Computed values

compound & system & method & remark & distance between the attacked Zr and the leaving O [Å] & Zr–Br distance (attacked atom to the molecule's Br) [Å] & r(Br_mol···H_transferred) [Å] & leaving O–transferred H separation [Å] \\
\hline
non-crystalline Zr2Al2O7 & reaction Zr-O + HBr → Zr-Br + H-O of one molecule with one Zr-O bond, site: 2.11 Å Zr–O bond (typical), attacked Zr CN 7 (O), leaving O with 1 Al and 2 Zr neighbours at 107° and 115° to the bond, end point of the reaction & r2SCAN+rVV10 & a learned potential made the glass; other bonds change too; the molecule falls apart with no barrier; the attacked bond doesn't fully break & 2.40 & 2.57 & 3.74 & 1.12 \\